Simulation summary

| Formula | Symmetry | Case | Method | Remark | Result |
|---|---|---|---|---|---|
| alpha-GeTe | - | chromium interstitial (Cr(i)) | DD-RSH-CAM | a lower state may be missing; a charge may not be stable; a further charge may be stable; this method missed its lab check | most positive thermodynamically stable charge state 2 e |
| Cl⁻ production by DEA to gas-phase GeH3Cl with GeH3 as the neutral fragment | - | - | r²SCAN-D4//ωB97X-D3(BJ) | not checked against measurements | minimum energy thermochemically required for the reaction at 0 K 0.47 eV |
| LiNi2Si | Fm-3m | (110) top surface, current in that plane and perpendicular to [1-10], single crystal with fully diffuse surfaces | r²SCAN + a Boltzmann size-effect model | not checked against measurements; its bulk resistivity comes from a calculation that missed its lab check | resistivity at 295 K for a film thickness of 5 nm 12.5 micro-ohm cm; resistivity at 295 K for a film thickness of 10 nm 9.78 micro-ohm cm; resistivity at 295 K for a film thickness of 20 nm 8.16 micro-ohm cm |
| 2×1-reconstructed Si(001) with rebonded SB steps, otherwise H-terminated | - | reaction SiH3Cl(g) → SiH3* + Cl* (dissociative adsorption) at the two atoms of the upper terrace's last dimer (bare Si and bare Si), surface supercell of 4.73 nm² | transition-state theory on rev-vdW-DF2//r²SCAN+rVV10 | r2SCAN+rVV10 missed its lab check on barriers | log10 of the rate in s⁻¹ per unoccupied site for gas-phase reactant at 1 Torr crossing the barrier at 400 °C 2.3; log10 of the rate in s⁻¹ per unoccupied site for gas-phase reactant at 1 Torr crossing the barrier at 600 °C 2.3; log10 of the rate in s⁻¹ per unoccupied site for gas-phase reactant at 1 Torr crossing the barrier at 800 °C 2.3; log10 of the rate in s⁻¹ per unoccupied site for gas-phase reactant at 1 Torr crossing the barrier at 1000 °C 2.3; log k (base 10, s⁻¹) referenced to the adsorbed state, T = 400 °C 10.4; log k (base 10, s⁻¹) referenced to the adsorbed state, T = 600 °C 10.6 |
| amorphous In-Ga-Zn oxide (In:Ga:Zn = 2:1:2) | - | H atom (neighbours In at 1.90 Å (which has 6 O), In at 2.01 Å (5 O); nearest O at 2.45 and 2.62 Å) at interstitial H (charge -1; as H on metal; nearest metals In at 1.9 Å, In at 2.0 Å, Zn at 3.1 Å, Zn at 3.2 Å and In at 3.3 Å) | HSE06 on r²SCAN geometries | such values missed their lab check, which had only other elements; a learned potential made the glass; the structure isn't a minimum in HSE06; usually not the lowest form at this charge | electric quadrupole coupling constant C_Q of the ²H nucleus 0.037 MHz; asymmetry parameter of the nuclear quadrupole interaction 0.71 |
| gaseous TeH(OSiMe3) | - | - | PBE0-D3(BJ) | - | dipole moment 1.04 D; E_HOMO -6.19 eV; calculated E_gap (HOMO-LUMO) 4.52 eV; zero point energy 318.9 kJ/mol; S°(298 K) 434 J/(mol K); strongest IR band position (harmonic) 910 cm-1 |
| Ir(C2H4)2(acac) adsorbed on Ir(211) precovered with 4.4 Al per nm² | - | 1.82 nm² cell, acac: acetylacetonate | r²SCAN+rVV10//rev-vdW-DF2 | the same calculation in rev-vdW-DF2 missed its lab check on clean surfaces; an adsorbed state may be short-lived | Ead (negative = bound) -3.50 eV |
| gas-phase reaction InF2 → InF + F | - | - | PBE0-D3(BJ) | not checked against measurements | bond dissociation enthalpy (BDE) at 298 K 249.8 kJ/mol; entropy of reaction, ΔS_rxn (T = 298 K, P = 1 bar) 104 J/(mol K) |
| H at the (11-23)[1-100] symmetric tilt grain boundary in hcp Ru | - | 1.21 solute atoms per nm² | DFT (r2SCAN) | this method missed its lab check | segregation energy at the most stable site, relative to the most stable site in bulk Ru (negative = bound) -0.21 eV |
| (111) surface of germanium with every outermost atom terminated by a single fluorine atom | - | etch step (*Ge)3GeF + HF(g) → (*Ge)2GeF2 + *GeH (HF breaking the Ge-Ge back bond), in-plane cell area of 1.25 nm² | transition-state theory on RPBE//r²SCAN+rVV10 | r2SCAN+rVV10 missed its lab check on barriers; a structure isn't fully relaxed | log10 of the forward rate per vacant site (s⁻¹) from the gas at a reactant partial pressure of 1 Torr and 25 °C -30.6; log10 of the forward rate per vacant site (s⁻¹) from the gas at a reactant partial pressure of 1 Torr and 250 °C -16.3; log10 of the forward rate per vacant site (s⁻¹) from the gas at a reactant partial pressure of 1 Torr and 600 °C -8.6 |
| AlN | - | tin atom occupying an aluminum lattice site (SnAl), defect charge +1, conc. 1E20 cm-3, w/o free-carrier scattering, directional avg. | HSE06 (partly with r²SCAN force constants) + T-matrix and Boltzmann transport | the same calculation in r2SCAN missed its lab check on dopants that give free carriers; the defect's scattering is probably a little low | phonon thermal conductivity at room temperature with defect-induced force-constant changes but no mass difference 277 W/m-K |
| amorphous oxide with a metal composition of In:Ga:Zn = 4:2:3 | - | O atom (bonded to 2 In and 2 Zn at 2.04 to 2.18 Å), defect-free, melt-quenched sample 5 | HSE06 on r²SCAN geometries | such values missed their lab check; a learned potential made the glass | C_Q (e²qQ/h) of ¹⁷O 2.63 MHz |
| extra Cu atom in densified amorphous SiO2 | - | charge: +1, configurational average over supercells | r²SCAN+rVV10 on r²SCAN geometries | not checked against measurements; the glass is a bond-switching model | effective migration barrier over 10 Å, measured from the lowest site 0.71 eV |
| Si-Si bond cleavage in SiH2(OH)-SiH(SiH3)2 (a cluster model of silicon) by F⁻ in aqueous solution | - | microsolvated by 3 extra waters, 1 mol/L etchant, associative route | PBE0-D3(BJ)/SMD//B3LYP-D4 | this method missed its lab check; the change with temperature is unreliable | log10 of the Eyring rate constant per bond (s⁻¹) at 80 °C and 1 M etchant 5.0 |
| glassy InGaZnO4 | - | Ga atom (bonded to 4 O; 2.36 Å from the defect) at an O vacancy (charge +2; the missing O was bonded to 1 In, 1 Ga and 2 Zn; nearest metals Zn at 1.9 Å, Ga at 2.4 Å, Zn at 2.5 Å, In at 2.6 Å and Ga at 3.4 Å) | DFT (r2SCAN) | not checked against measurements; a learned potential made the glass; includes a lasting rearrangement of the glass; without the cell's charged background, about 0.2 eV higher per unit of positive charge; with the core hole its sign may differ | initial-state gallium 1s core-electron binding energy minus its mean value in the film without defects 0.07 eV; initial-state gallium 1s core-electron binding energy minus that of the same atom without the defect -0.10 eV |
| clean Si0.25Ge0.75(001)-2×1 | - | band of the symmetric Si-H stretch of SiH2 bonded to two Si (one mode per cell) at the reacting site after the step Si2H6(g) → Si2H5* + H* (at the two atoms of one dimer (bare Si and bare Si)), simulation cell of 2.5 nm² | r²SCAN+rVV10 | the product may have lower forms | mean internuclear distance r of the bonds taking part in the stretch 1.489 angstrom; interatomic force constant along the bond axis, from the Cartesian Hessian 16.3 eV/Å² |
| TiN/Hf0.5Zr0.5O2/TiN capacitor (polar Pca2_1 (001) film, (110) electrodes, short-circuited) | - | 8 cation planes thick, ordered alloy, rock-salt TiN strained to fit the film, abrupt single-domain model, polarization counted from cubic fluorite, planes counted from the interface that the polarization points away from | r²SCAN+rVV10 | not checked against measurements | electronic density of states D(EF) in cation layer 7 0.010 per eV per cation; electronic density of states D(EF) in cation layer 8 0.15 per eV per cation |
| gaseous thiophene | - | C atom (bonded to H and 2 C; one of 2 alike), isolated molecular species | r²SCAN+rVV10 | - | carbon–hydrogen bond length 1.08 angstrom; d_min(C–C) 1.37 angstrom; C-C bond length (max) 1.42 angstrom |
| amorphous SiC:H with a hydrogen content of 42 at.% (simulation cell Si40C44H60) | - | reaction Si-C + H2 → Si-H + H-C of one molecule with one Si-C bond, at one 1.94 Å bond picked for a low transition state, with the attacked Si bonded to 3 C and 1 Si, and the leaving C to 1 H and 3 Si at angles of 105°, 111° and 112° to the bond | rev-vdW-DF2 on r²SCAN+rVV10 geometries | barely checked against measurements; the glass is a bond-switching model; other bonds change too; probably about 0.2 eV too low, to judge by coupled cluster on molecules | ETS (vs. free gas + empty glass) 2.10 eV; energy barrier relative to the most stable pre-reaction complex at the bond 1.30 eV |
| hydroxylated β-Ga2O3(010) surface (5.8 terminal OH nm⁻², 5.8 bridging OH nm⁻²) after substitution of Br for 5.8 OH nm⁻² | - | reaction OH(surface) + HBr(g) → Br(surface) + H2O(g), cell area 1.37 nm² | HSE06//r²SCAN+rVV10 | not checked against measurements | average ΔE of reaction over the coverage range from zero to the present coverage -0.42 eV; average reaction energy from 2.9 per nm² to this coverage -0.19 eV |
| C on N's site in a stack of monoclinic HfO2(010) between TiN(001) electrodes with 3.7 more O per nm² | - | in the electrode's outer plane at interface 1, at a site bonded to 5 Ti, 9.4×10¹³ per cm² | DFT (r2SCAN) | one site in one model; only its sign was checked against measurements | change in the barrier to electrons at the gate electrode (positive when the effective work function goes up) 0.00 eV |
| α-AlF3(01-12) (CN = 5 site) | - | top Al atom (originally bonded to 5 F) carrying 1 en (en = ethylenediamine), cell area 1.92 nm² | r²SCAN+rVV10 | - | Bader charge on Al 2.64 e; summed ligand Bader charge 0.13 e; outward displacement of the Al atom 0.21 angstrom; shortest bond length between the Al atom and the surface 1.76 angstrom; no. of Al-surface bonds left 5 |
| amorphous oxide with a metal composition of In:Ga:Zn = 5:1:3 | - | In atom (bonded to 5 O; to 6 O without the defect; 2.49 Å from the defect) at an O vacancy holding one H (charge +1; as H on metal; the missing O was bonded to 2 In, 1 Ga and 1 Zn; nearest metals Ga at 2.0 Å, In at 2.3 Å, In at 2.5 Å, Zn at 2.5 Å and In at 3.4 Å) | DFT (r2SCAN) | not checked against measurements; a learned potential made the glass; without the cell's charged background, about 0.2 eV higher per unit of positive charge; with the core hole its sign may differ | initial-state indium 1s core-electron binding energy minus its mean value in the film without defects 0.59 eV; initial-state indium 1s core-electron binding energy minus that of the same atom without the defect 0.39 eV |
| imidazole adsorbed on Mo(110), with half a layer of O in threefold hollows (2×1) | - | molecular adsorbate, areal density 0.89 nm⁻² | rev-vdW-DF2 | not checked against measurements; at best metastable, as a reacted form is lower in r2SCAN+rVV10 | energy of adsorption, negative when adsorption is favorable -1.28 eV |
| gas-phase reaction [Al(vinyl)3]2 → 2 Al(vinyl)3 | - | - | CCSD(T)//PBE0-D3(BJ) | not checked against measurements | dissociation enthalpy at 298 K 96.3 kJ/mol |
| CTa | Fm-3m | germanium diffusion by exchange with a vacancy, C-site species + V_C pair, chemical-potential range cut off by elemental precipitation or spontaneous vacancies, stability against other compounds not imposed | optB86b-vdW on r²SCAN geometries | the same calculation in r2SCAN missed its lab check; diffusion in real samples may be far faster | diffusion activation energy at the equilibrium vacancy concentration under Ta-rich conditions 3.62 eV; diffusion activation energy at the equilibrium vacancy concentration under C-rich conditions 4.22 eV |
| O interstitial in 1:1:2 (In:Ga:Zn) amorphous In-Ga-Zn oxide | - | site whose q = 0 optimized structure is a peroxide, cation distances 1.96 Å (Zn) and 2.16 Å (In) for one O, 2.00 and 2.25 Å (both Zn) for the other | HISS | a learned potential made the glass; not checked against measurements, and a related check on crystals missed; a single hole may be bound too weakly; one site in one model | effective electron–electron correlation energy U -1.28 eV |
| gas-phase reaction HN(CH3)2 + Si(CH3)(OSiH3)3 → CH4 + Si(OSiH3)3(N(CH3)2) | - | second reactant: a molecular model of a methyl; surface modeled: a low-k organosilicate | PBE0-D3(BJ)//ωB97X-D3(BJ) | not checked against measurements | ΔHr(T = 298 K) -63.1 kJ/mol |
| compositionally disordered face-centered cubic Ag0.917Al0.083 | - | - | DFT (r2SCAN) | - | average Bader charge of Ag -0.09 e; average Bader charge of Al 0.98 e |
| interstitial H near the interface of nitrided SiO2 on 4H-SiC(11-20) | - | 1.5 Å into the 4H-SiC from interface 2, bonded to 1 N at charge +1, bonded to 2 Si at charge -1 | HISS | one site in one model; its depth differs with its charge; the same calculation in HSE06 missed its lab check | trap energy ET − EV for the +1/-1 transition, with EV of 4H-SiC 2.43 eV |
| Ta(NH3)I3* dissociation to Ta(NH3)I2* + I* over ε-TaN(10-11) with N termination | - | - | rev-vdW-DF2 | this method missed its lab check; the saddle has no imaginary mode on a rigid slab | forward barrier Ea,fwd, referenced to the adsorbed reactant 0.04 eV |
| gas-phase dissociative ionization e⁻ + Rh(Me-amd)(C2H4)2 → Rh(Me-amd)(C2H4) + C2H4⁺ + 2 e⁻ | - | Me-amd: N,N'-dimethylacetamidinato | PBE0-D3(BJ)//ωB97X-D3(BJ) | not checked against measurements | minimum energy thermochemically required for the reaction at 0 K 11.84 eV |